Calculated properties

Within r2SCAN+rVV10, CsMgAuS2 [Cmme] is found to have a theoretical E_g^dir (with SOC) of 2.17 eV.

Within r2SCAN+rVV10, monoclinic Ba3Th2ZrAs6 [C2/m] is found to have a theoretical E_g^dir (with SOC) of 0.37 eV.